{"formula": "gaseous Al(NHtBu)3", "xc": "PBE0-D3(BJ)", "permanent electric dipole moment [D]": 0.02, "HOMO energy, E_HOMO [eV]": -6.10, "calculated E_LUMO − E_HOMO [eV]": 5.71, "zero-point vibrational energy [kJ/mol]": 1092.3, "S° at T = 298 K [J/(mol K)]": 623, "harmonic vibrational frequency of the most intense IR band [cm⁻¹]": 1273}
{"formula": "HfO₂:Sr (3.12 cat%) in the monoclinic P21/c phase with compensating V_O on 1.56% of sites", "case": "on a (111) polar-phase template at +2% epitaxial strain, in its own energetically favored orientation, one Hf₃₁SrO₆₃ quasirandom configuration", "xc": "r²SCAN+rVV10", "cell volume normalized per cation site [Å^3]": 33.41, "(σxx + σyy)/2 with z along the plane normal, tensile positive [GPa]": -2.4}
{"formula": "gallium-doped wurtzite Zn₀.₆₇Mg₀.₃₃O (12.5% of the cation sites) with 6.25% compensating cation vacancies", "case": "zero external stress, random alloy modelled by one Zn₂₃Mg₁₆Ga₆O₄₈ SQS", "xc": "r²SCAN+rVV10", "mean BEC of O perpendicular to c [e]": -1.93, "mean Z*zz of O (z ∥ c) [e]": -1.99}
{"formula": "initially bare monoclinic HfO2(-111), after replacing 6.9 O per nm² by 2 Cl each", "case": "1.31 nm² cell", "xc": "HSE06//r²SCAN+rVV10", "remark": "a rebuilt layer, which a real surface needn't reach", "Ev of the slab's upper half relative to E_vac [eV]": -8.91, "lowest empty level of the top half of the slab, measured from vacuum [eV]": -4.32}
{"formula": "β-Si₃N₄(10-10) with NH₂ and NH coverages of 4.5 and 4.5 nm⁻²", "case": "etch step (*N)3Si(NH2) + HF(g) + NH3(g) → (*N)3SiF + NH3(g) + NH3(g) (HF replacing NH2, with NH3 as the proton's relay), simulation cell of 1.32 nm²", "xc": "HSE06-D3(BJ)//r²SCAN+rVV10", "calculated initial thin-slab band gap including surface states [eV]": 4.67, "pre-reaction highest occupied energy level of the slab with respect to vacuum [eV]": -5.52, "position of the slab's lowest empty level prior to reaction, with the vacuum level set to zero [eV]": -0.85, "calculated HOMO–LUMO gap of the thin slab after the step (including surface states, any gaseous product removed) [eV]": 4.77, "vacuum-aligned highest occupied level of the product slab, free of gaseous products [eV]": -5.61, "lowest unoccupied eigenvalue of the reacted slab, referenced to the vacuum level, with no gas-phase products present [eV]": -0.85}
{"formula": "clean (11-20) surface of AlN", "case": "reaction Be (adatom) + Al (top layer) → Be (top layer) + Al (adatom) (an adatom's exchange into the top layer), A = 1.07 nm² per surface cell", "xc": "ωB97M-V//r²SCAN+rVV10", "remark": "not checked against measurements", "ΔrE [eV]": -0.62}
{"formula": "α-cristobalite SiO₂(101) slab terminated by 4.9 single Si–OH groups per nm² of surface", "case": "etch step (*O)2HfF2 + HF(g) → (*O)HfF3 + *OH (HF breaking the Hf-O back bond; once the site has reacted with 1 HF; Hf in place of the reacting Si atom; the site also has a dative bond to *OH), simulation cell of 1.63 nm²", "xc": "RPBE//r²SCAN+rVV10", "remark": "r2SCAN+rVV10 missed its lab check on barriers; the saddle covers only part of the step", "activation barrier relative to the adsorbed reactants [eV]": 0.10, "E(TS) − E(separated reactants) [eV]": -0.06, "energy barrier for the reverse reaction, starting from an intermediate [eV]": 0.31, "overall activation barrier ΔE‡ (largest uphill difference between any state and a subsequent one) [eV]": 0.25}
{"formula": "B2 ScAg", "sg": "Pm-3m, no. 221", "case": "r2SCAN-relaxed structure", "xc": "PBEsol", "resistivity–mean free path product, constant-λ approximation [×10⁻¹⁶ Ω m²]": 10.3}
{"formula": "4H-SiC", "sg": "P6₃mc, no. 186", "case": "As in an interstitial position", "xc": "HSE06", "remark": "a lower state may be missing; the guest may have taken a host atom's site; the host's gap may be too narrow; this method missed its lab check", "(+2/+1) charge transition level above the VBM [eV]": 1.36, "(+2/+1) charge transition level below the CBM [eV]": 1.78, "(+1/0) charge transition level above the VBM [eV]": 1.84, "(+1/0) charge transition level below the CBM [eV]": 1.30, "(0/-1) charge transition level above the VBM [eV]": 2.72, "(0/-1) charge transition level below the CBM [eV]": 0.42}
{"formula": "CH₂OH on Pt(111)", "xc": "r²SCAN+rVV10//rev-vdW-DF2", "remark": "the same calculation in rev-vdW-DF2 missed its lab check", "formation energy relative to CH₄(g), H₂O(g) and H₂(g) [eV]": 0.78}
{"formula": "N1 Ta1", "sg": "P-6m2, no. 187", "case": "WC-type, (0001)[1-100] shear under a constant hydrostatic pressure of 8 GPa, other stress components relaxed, stress and strain relative to the hydrostatic state", "xc": "r2SCAN", "remark": "not checked against measurements", "ideal shear strength (first maximum of the true stress) [GPa]": 31.8, "engineering shear strain at peak shear stress [%]": 16.4}
{"formula": "bcc-Mo(110)/rs-TaN(111)/bcc-Mo(110) with an N-terminated, 7-atomic-layer TaN film", "case": "bottom-up layer order, 6:5:6 surface meshes in the common cell, largest strain 0.9%, in-plane misorientation of close-packed rows 19° between layers 1 and 2 and 19° between layers 2 and 3", "xc": "RPBE", "remark": "the same calculation in r2SCAN missed its lab check; an idealized interface", "adhesion strength as work of adhesion, TaN to overlying Mo [J m⁻²]": 1.92}
{"formula": "Co1 Si2", "sg": "Fm-3m, no. 225", "case": "Ag in an interstitial position", "xc": "LAK + defect scattering theory", "remark": "not checked against measurements", "dρ_0/dc (c → 0) [μΩ cm per at.%]": 9.86}
{"formula": "the gas-phase dissociation SiH2(OMe2)⁺ → SiH(OMe2) + H⁺", "xc": "ωB97M-V//ωB97X-D3(BJ)", "remark": "not checked against measurements", "ΔE of dissociation at 0 K [eV]": 9.88}
{"formula": "Al2 Cu1", "sg": "I4/mcm, no. 140", "case": "oxygen atoms inserted at random interstitial positions, N_defects/N_sites = 2.9/100", "xc": "r²SCAN on PBEsol geometries", "estimated relative weight of Cu states in the Fermi-level PDOS [%]": 54, "estimated relative weight of Al states in the Fermi-level PDOS [%]": 44, "estimated relative weight of O states in the Fermi-level PDOS [%]": 2}
{"formula": "CHCHCHCC(ads) → C₂H₂(ads) + CHCC(ads) on NbSi₂(10-12) with Si termination", "xc": "harmonic transition-state theory on rev-vdW-DF2", "remark": "this method missed its lab check on barriers; the surface itself rearranges; the barrier may be far too high, as the path may not begin at the reactant's lowest pose", "log10 of the site-normalized backward rate constant in s⁻¹ at unit coverages, 300 °C": 0.9}
{"formula": "isolated system of one neutral strontium atom and one neutral xenon atom", "case": "pair energy minus the sum of the isolated-atom energies, lowest state found", "xc": "scalar-relativistic ωB97M-V", "remark": "not checked against measurements", "interatomic potential at 3.75 Å [eV]": 0.111, "interatomic potential at 4 Å [eV]": 0.048, "interatomic potential at 4.4 Å [eV]": -0.003}
{"formula": "gaseous SiH2(CO)⁻", "case": "doublet, anion of: carbonyldihydridosilicon", "xc": "ωB97X-D3(BJ)", "unpaired spin population on the carbon monoxide ligand from Hirshfeld analysis": 0.79}
{"formula": "bare Si(100) slab with p(2×2) dimer buckling", "case": "O atom (in ClMoO2; bonded to Mo) of the adsorbed product of the step MoO2Cl2 → MoO2Cl* + Cl*, adsorbate coverage of 0.85 per nm²", "xc": "r²SCAN on r²SCAN+rVV10 geometries", "remark": "the product may have lower forms", "net Bader charge of the oxygen atom in the ground state [e]": -0.76}
{"formula": "an intermediate of the gas-phase protolysis RhCl(CO)2 + N2H4 → Rh(NH2NH)(CO)2 + HCl", "case": "singlet, whose only reacting bonds are the old H-N and the new Rh-N", "xc": "ωB97M-V//ωB97X-D3(BJ)", "remark": "not checked against measurements", "enthalpy change from the free reactants at 298 K [kJ/mol]": -61.7}
{"formula": "isolated slab with 6 metal-atom layers built from bulk P42/nmc ZrO₂ in the (112) orientation", "case": "Miller indices referred to a 3.6 × 3.6 × 5.2 Å cell, clean surface, symmetry-constrained", "xc": "PBEsol on r²SCAN+rVV10 geometries", "remark": "not checked against measurements", "parent bulk phase energy with the monoclinic (P21/c) bulk set to zero [meV per cation]": 78.7}
{"formula": "In-Ga-Zn oxide (amorphous, 1:1:2 metal atomic ratio)", "case": "O atom (bonded to 1 In and 2 Zn at 1.82 to 2.05 Å), pristine structure from quench run 4", "xc": "r2SCAN", "remark": "such values missed their lab check; a learned potential made the glass", "¹⁷O NMR quadrupolar coupling parameter C_Q [MHz]": 5.09, "quadrupole asymmetry parameter η": 0.50}
{"formula": "aqueous conversion of [Hf(NH2O)(OH)3(H2O)2] (distorted pentagonal bipyramidal, singlet, ligand bound by 1 O on N and 1 amine N) to [Hf(NH2OH)(OH)4(H2O)] (octahedral, singlet, ligand bound by 1 O on N, protonated at amine N)", "case": "balanced by liquid water; ligand, in any protonation state: hydroxylamine", "xc": "PBE0-D3(BJ)/SMD//B3LYP-D4 with no outer waters", "remark": "not checked against measurements", "change in standard Gibbs free energy at 25 °C [kJ/mol]": -6.3}
{"formula": "interstitial C at the asymmetric 64° grain boundary (8 -9 1 12)/(3 2 -5 -18) in hcp Ru", "case": "site ranked 32 of 106 from the most stable by a learned potential, 0.8 solute atoms per nm²", "xc": "PBEsol + Landauer transport", "remark": "the same calculation in r2SCAN missed its lab check on pure metals' clean boundaries", "added area-specific resistance vs. the undoped boundary [fΩ m²]": 0.022, "area-specific resistance [fΩ m²]": 0.713, "mean reflection coefficient for electrons arriving from the (8 -9 1 12) grain [%]": 54.1, "mean reflection coefficient for electrons arriving from the (3 2 -5 -18) grain [%]": 56.0, "Landauer conductance divided by cross-sectional area [×10¹⁵ S/m²]": 0.7719}